Computed values

Formula & Symmetry & measured & Method & Result \\
\hline
B2 ZnY & #221 & a = 3.577 Å (CsCl type, 298 K) & DFT (PBEsol) & density 5.875 g/cm³; mean distance to the nearest neighbour 3.048 Å; lattice constant a 3.520 Å; mean distance from the Zn site to its 8 nearest neighbours 3.048 Å \\
MgPtCuIn & #216 & - & DFT (r2SCAN) & lattice constant a 6.380 Å; density 10.17 g/cm³; mean distance to the nearest neighbour 2.763 Å \\